Formula  Space group  System  Method  Remark  Result
copper (Cu)  Fm-3m  Al_Cu at the 1/2⟨110⟩ edge dislocation, 1/2⟨110⟩(111) slip system, dislocation line along ⟨112⟩, one defect every 8.7 Å along the dislocation  PBEsol  the same calculation in r2SCAN missed its lab check  binding energy to the dislocation (positive if they attract) 0.13 eV
gallium(III) nitride (GaN)  P6_3mc  interstitial hydrogen at an a-type threading edge dislocation (TED), Burgers vector 1/3⟨11-20⟩, line along [0001], glide plane (1-100), core structure: 5/7 ring, one defect per 10.4 Å of line  dielectric-dependent r2SCAN hybrid on r2SCAN geometries  the same calculation in r2SCAN missed its lab check in Si  binding energy to the dislocation (positive if they attract, Fermi level 51% of the way up the gap, charge 0 at the core and +1 in the bulk) 2.71 eV
W  Im-3m  Bi on W's site at the 1/2⟨111⟩ edge dislocation, Burgers vector 1/2⟨111⟩, line along ⟨112⟩, glide plane (110), one defect per 7.7 Å of line  RPBE on PBEsol geometries  the same calculation in r2SCAN missed its lab check  binding energy to the dislocation (positive if they attract) 2.53 eV
Si  Fd-3m  Sn on Si's site at the perfect 60° dislocation, Burgers vector 1/2⟨110⟩, line along ⟨110⟩, glide plane (111), core structure: glide set, with a 5/7 ring and its core atoms paired along the line, one defect per 15.4 Å of line  r²SCAN  this method missed its lab check; the clean dislocation would itself be charged  binding energy to the dislocation (positive if they attract, charge 0) 0.81 eV
gallium(III) arsenide (GaAs)  F-43m  C_As substitutional defect at a 90° Shockley partial with Ga core, Burgers vector 1/6⟨112⟩, line along ⟨110⟩, glide plane (111), core structure: glide set, with the double-period reconstruction, one defect per 16.0 Å of line  HSE06 on r2SCAN geometries  the same calculation in r2SCAN missed its lab check in Si; the core shifts or is rebuilt, so it depends on the defects' spacing; includes the potential of a charged line, which depends on the cell  binding energy to the dislocation (positive if they attract, Fermi level 0.45 eV above the valence band) 0.85 eV; binding energy to the dislocation (positive if they attract, Fermi level 1.19 eV above the valence band) -0.01 eV
iridium (Ir)  Fm-3m  Sb solute substituting for Ir at the 60° dislocation with Burgers vector 1/2⟨110⟩, 1/2⟨110⟩(111) slip system, dislocation line along ⟨110⟩, one defect every 8.1 Å along the dislocation  PBEsol  the same calculation in r2SCAN missed its lab check in other metals  binding energy to the dislocation (positive if they attract) 1.18 eV
Ru  P63/mmc  Re on Ru's site at the basal ⟨a⟩ edge dislocation, Burgers vector 1/3⟨11-20⟩, line along ⟨1-100⟩, glide plane (0001), one defect per 9.3 Å of line  PBEsol  the same calculation in r2SCAN missed its lab check in other metals  binding energy to the dislocation (positive if they attract) 0.14 eV
molybdenum (Mo)  Im-3m  interstitial boron at an edge dislocation with Burgers vector along ⟨100⟩, b = ⟨100⟩, ξ ∥ ⟨011⟩, (011) glide plane, defect repeated periodically every 8.9 Å along the line  RPBE on PBEsol geometries  the same calculation in r2SCAN missed its lab check in other metals  binding energy to the dislocation (positive if they attract) 3.09 eV
carborundum (SiC)  P6_3mc  Si-site V at the Si-core 90° partial (Shockley type, basal plane), 4H polytype, Burgers vector 1/3⟨1-100⟩, line along ⟨11-20⟩, glide plane (0001), core structure: glide set, with the double-period reconstruction, one defect per 12.3 Å of line  r²SCAN  this method missed its lab check in Si  binding energy to the dislocation (positive if they attract, Fermi level 0.48 eV above the valence band) 0.55 eV; binding energy to the dislocation (positive if they attract, Fermi level 2.4 eV above the valence band) 1.07 eV
germanium (Ge)  Fd-3m  substitutional Ni on the Ge site at the 90° Shockley partial dislocation, Burgers vector 1/6⟨112⟩, line along ⟨110⟩, glide plane (111), core structure: glide set, with the double-period reconstruction, one defect per 16.1 Å of line  HSE06 on r2SCAN geometries  the same calculation in r2SCAN missed its lab check in Si; an electronic state is unsure  binding energy to the dislocation (positive if they attract, Fermi level at mid-gap, charge -2 at the core and -1 in the bulk) 1.06 eV; binding energy to the dislocation (positive if they attract, charge -1) 1.01 eV; binding energy to the dislocation (positive if they attract, charge -2) 1.08 eV